DFT results

When CaHfS3 (space group Cmcm) (gap: HSE06, wavelength: 589, thickness: 500) is calculated with PBEsol with independent particles and HSE06's gap, where absorption reaches 1 per μm (remark: by direct transitions alone, 0.75 eV above the indirect gap), the absorption onset (α = 1 μm⁻¹) is 2.02 eV.
When Ca2SbN3 (space group C2/m) is calculated with r²SCAN with independent particles and HSE06's gap, where absorption reaches 1 per μm, the absorption onset (α = 1 μm⁻¹) is 2.41 eV.
When K2Sn2Ge2O7 (space group P-3m1) is calculated with r²SCAN with independent particles and HSE06's gap, where absorption reaches 1 per μm (remark: by direct transitions alone, 0.75 eV above the indirect gap), the absorption onset (α = 1 μm⁻¹) is 4.06 eV.
When ilmenite-type cadmium metastannate is calculated with r²SCAN with independent particles and r²SCAN's gap, where absorption reaches 1 per μm (remark: by direct transitions alone, 0.54 eV above the indirect gap), the absorption onset (α = 1 μm⁻¹) is 2.34 eV.